Computed values

DFT (PBEsol) run on Ba2WInO6 [Fm-3m, cubic] finished: lowest zone-center optical phonon frequency (negative if imaginary) = 66.49 cm⁻¹
PET-MAD-S 1.6 (machine-learned potential) run on Cu2C3S3 [P-1, triclinic] finished: lowest zone-center optical phonon frequency (negative if imaginary) = 44.76 cm⁻¹